[r2SCAN+D4 with independent particles and HSE06's gap, where absorption reaches 1 per μm] C8N4S8 in P-1, gap: HSE06, wavelength: 589, thickness: 500 (remark: by direct transitions alone, 0.12 eV above the indirect gap): photon energy at which absorption reaches 1 per μm = 1.63 eV
[r2SCAN+U] double perovskite Ca2CoReO6: density = 6.06 g/cm³, energy above competing phases = -25 meV/atom
[DFT-r2SCAN] Ra2AcAgCu2O7 in Pmmm: energy of formation = -1.85 eV/atom
[DFT-r2SCAN] RbHg3 in P63/mmc: net moment = 0.00 μB/atom
[r2SCAN+rVV10] Na2Li4S3 in P4/nmm: net moment = 0.00 μB/atom
[DFT-r2SCAN] Hg5Te3 in P3m1: energy of formation = -0.10 eV/atom
[DFT-r2SCAN] Sr2GaSbO6 in C2/m: net moment = 0.00 μB/atom
[DFT-r2SCAN] GdMgPd in P-62m: theoretical band gap = 0.00 eV
[DFT-r2SCAN] Na4Al3Ge3O12Br in P-43n: energy of formation = -2.40 eV/atom
[r2SCAN+U] LiFe2F5 in Fddd: density = 3.26 g/cm³
[DFT-r2SCAN] Fe2Be in I4/mcm: net moment = 1.64 μB/atom
[DFT-r2SCAN] TiTa3C4 in Pm-3m: bulk modulus = 323 GPa